Calculated properties

SrCoPdO6 in P-31m, +1% uniaxial strain along [0001]
functional: DFT-PBEsol
remark: doubtful: a missing or small moment may come from starting with too little spin, or none
density of states within about 0.4 eV of the Fermi level: 0.689 states/eV per atom
spin polarisation near the Fermi level: -19.39 %

Cs2NiCl5 in P4/mmm
functional: rMS-RPBEl
remark: doubtful: it includes the strain energy of another functional's geometry
formation energy: -1.25 eV per atom

Cs2KMoBr6 in Fm-3m
functional: DFT-r2SCAN
net magnetic moment: 0.30 μB per atom

Ti2Pd2GaSb in Ama2, at 5 GPa
functional: DFT-r2SCAN
hole mass (harmonic mean over directions): 0.932 m_e

ordered MgCu2Si0.5Ge0.5S3Se in Cm, at 5 GPa
functional: DFT-PBEsol
mean electron effective mass: 0.24 electron masses

MnFe2B4 in Immm
functional: SCAN+rVV10
remark: doubtful: it includes the strain energy of another functional's geometry
formation energy: -0.28 eV per atom

ordered Sr0.5Ca0.5P2 in C2
functional: DFT-r2SCAN
remark: doubtful
formation energy: -0.76 eV per atom

ScTi2VO6 in R3, R3 order with 88% unlike pairs
functional: DFT-PBEsol
remark: doubtful
energy relative to the R3 order with 100% unlike pairs: 3.955 meV/atom

ordered HgS0.25Se0.25Te0.5 in C2/m
functional: DFT-PBEsol
density of states within about 0.2 eV of the Fermi level: 0.525 states/eV per atom

C10H12N2O8S2 in P-1
functional: rVV10
computed smallest direct gap: 3.337 eV

K2Au2ZrTe4 in C222
functional: DFT-PBEsol
hole mass (harmonic mean over directions): 0.538 m_e
median energy of the optical transitions: 2.887 eV

CuGa2SbSe2 in I-4m2
functional: EV93
reflectance at 589 nm: 28.76 %
refractive index at 589 nm: 3.208
extinction coefficient at 589 nm: 0.551
refractive index at 193 nm: 1.541
extinction coefficient at 193 nm: 2.266

Mg2Zn3S4Se in Imm2
functional: MS-B86bl
remark: doubtful: it includes the strain energy of another functional's geometry
formation energy: -0.96 eV per atom

Sr2RhMnN in P4/mmm
functional: DFT-r2SCAN
transverse speed of sound in a polycrystal: 2.576 km/s
elastic Debye temperature: 302.4 K

In5N2As2Sb in Cm
functional: DFT-r2SCAN
volume: 23.4 Å³ per atom

ZrPdAl in Imma
functional: EAM (force field)
remark: without LO-TO splitting
highest zone-center phonon frequency: 383 cm⁻¹

C5H13N3O3 in P-1, -2% biaxial strain in the (001) plane
functional: r²SCAN0
computed smallest direct gap: 6.828 eV

CsAu2P in I4_1/amd
functional: MACE-MPA-0 (machine-learned potential)
lowest optical phonon at the zone centre (negative if imaginary): -28.45 cm⁻¹

HfMnIr2Co2Ga2 in P-4m2
functional: DFT-HSE06
computed band gap: 0.00 eV

Ga5Al3As8 in R3m
functional: DFT-PBEsol
hole mass (harmonic mean over directions): 0.139 m_e

CdMnTe2 in Cm, -2% biaxial strain in the (001) plane
functional: DFT-r2SCAN
volume: 32.7 Å³ per atom

NaLaZr2O6 in P4/mmm
functional: DFT-r2SCAN
volume: 13.9 Å³ per atom

Sr2Pd4As3Pb in P-4m2, -0.75% biaxial strain in the (110) plane
functional: DFT-r2SCAN
lattice constant a: 4.464 Å
lattice constant c: 10.57 Å
density: 8.146 g/cm³
mean distance to the nearest neighbour: 2.709 Å
shortest distance from Pd to its first shell of neighbours: 2.450 Å
longest distance from Pd to its first shell of neighbours: 2.721 Å

Pt3Cu2Al in Cmmm
functional: HISS
computed band gap: 0.00 eV